{"formula": "Y6Te3SeS2", "sg": "C2/m, monoclinic", "xc": "r2SCAN+rVV10", "average volume per atom [Å³ per atom]": 25}
{"formula": "Cs2TlCu2Cl6", "sg": "C2/m, monoclinic", "xc": "r2SCAN+rVV10", "average volume per atom [Å³ per atom]": 31}
{"formula": "DyWO4Br", "sg": "P-1", "xc": "r2SCAN meta-GGA", "average volume per atom [Å³ per atom]": 18}
{"formula": "Ca3IrAl3Si2", "sg": "P-62m, hexagonal", "xc": "r2SCAN meta-GGA", "average volume per atom [Å³ per atom]": 20}
{"formula": "La2Pt3InSi4", "sg": "P-4m2", "xc": "r2SCAN meta-GGA", "average volume per atom [Å³ per atom]": 19}
{"formula": "LiReBr6", "sg": "C2/m", "xc": "r2SCAN+rVV10", "average volume per atom [Å³ per atom]": 27}
{"formula": "AgIn4Sn4", "sg": "I-42m, tetragonal", "xc": "r2SCAN meta-GGA", "average volume per atom [Å³ per atom]": 27}
{"formula": "ZrTaFe", "sg": "Imma, orthorhombic", "xc": "r2SCAN meta-GGA", "average volume per atom [Å³ per atom]": 17}